{"compound": "ordered Zr₀.₇₅Ti₀.₂₅N", "space_group": "P1̄", "system": "O incorporated on the N sublattice (next to 1 Ti and 5 Zr), 1 of 16 replaced", "method": "r2SCAN", "density of electronic states g(E) within roughly 0.4 eV on either side of the Fermi level [states/eV per atom]": 0.369}
{"compound": "Cr₁₆MoV₃Nb₄", "space_group": "P4̄3m", "method": "MS-PBEl", "density of electronic states g(E) within roughly 0.4 eV on either side of the Fermi level [states/eV per atom]": 1.123}
{"compound": "Ru₂YbGe₂", "space_group": "I4/mmm", "method": "HSE06", "density of electronic states g(E) within roughly 0.4 eV on either side of the Fermi level [states/eV per atom]": 0.452}
{"compound": "Rh₃WMg₂", "space_group": "P4/mmm", "system": "neutral missing Mg atom, supercell size: 24 atoms", "method": "r2SCAN", "density of electronic states g(E) within roughly 0.4 eV on either side of the Fermi level [states/eV per atom]": 0.672}
{"compound": "MgScRuIrZn2", "space_group": "P1", "method": "SOGGA", "density of electronic states g(E) within roughly 0.4 eV on either side of the Fermi level [states/eV per atom]": 0.500}
{"compound": "Sn₆GaBa₂", "space_group": "Fm3̄m", "system": "Ge incorporated on the Ga sublattice, 1 of 4 replaced", "method": "PBEsol", "density of electronic states g(E) within roughly 0.4 eV on either side of the Fermi level [states/eV per atom]": 0.521}
{"compound": "Zr₄N₃", "space_group": "I4/mmm", "method": "r2SCAN", "density of electronic states g(E) within roughly 0.4 eV on either side of the Fermi level [states/eV per atom]": 0.467}
{"compound": "RhTi₃Hf₂", "space_group": "R3̄m", "system": "neutral missing Ti atom, supercell size: 24 atoms", "method": "optPBE-vdW", "density of electronic states g(E) within roughly 0.4 eV on either side of the Fermi level [states/eV per atom]": 1.251}
{"compound": "Zn₂Rh₃Zr", "space_group": "P3̄m1", "method": "HSE06", "density of electronic states g(E) within roughly 0.4 eV on either side of the Fermi level [states/eV per atom]": 0.279}
{"compound": "TlHf₂C MAX phase", "system": "Ag incorporated on the Tl sublattice, 1 of 8 replaced", "method": "HSE06", "density of electronic states g(E) within roughly 0.4 eV on either side of the Fermi level [states/eV per atom]": 0.297}
{"compound": "AuRu₂La₅", "space_group": "Fmmm", "system": "Co incorporated on the Ru sublattice, 1 of 8 replaced", "method": "r2SCAN", "density of electronic states g(E) within roughly 0.4 eV on either side of the Fermi level [states/eV per atom]": 0.908}
{"compound": "B2 NiAl", "space_group": "Pm-3m", "system": "V substituting for Al, 1 in 16", "method": "PBEsol+SOC", "density of electronic states g(E) within roughly 0.4 eV on either side of the Fermi level [states/eV per atom]": 0.542, "total spin moment per cell [μ_B]": 1.122, "highest spin moment of any atom [μ_B]": 0.568, "maximum absolute m_orb over all atomic sites [μ_B]": 0.011}
{"compound": "GaZn₂BaP", "space_group": "I4mm", "system": "neutral missing P atom, supercell size: 25 atoms", "method": "WC", "density of electronic states g(E) within roughly 0.4 eV on either side of the Fermi level [states/eV per atom]": 0.272}
{"compound": "Zn₂Ag₂Ca", "space_group": "I4/mmm", "method": "LDA", "density of electronic states g(E) within roughly 0.4 eV on either side of the Fermi level [states/eV per atom]": 0.440}
{"compound": "IrCoMo₆", "space_group": "Pm3̄", "method": "r2SCAN", "density of electronic states g(E) within roughly 0.4 eV on either side of the Fermi level [states/eV per atom]": 0.945, "spin polarisation near the Fermi level [%]": -8.38, "highest spin moment of any atom [μ_B]": 1.815, "alloy formation enthalpy from the Pm3̄n parent compounds Mo₃Ir and Mo₃Co [meV per atom]": -0.727}
{"compound": "hcp Y", "system": "substitutional Zr dopant, 1 of 36 replaced", "method": "r2SCAN", "density of electronic states g(E) within roughly 0.4 eV on either side of the Fermi level [states/eV per atom]": 1.596}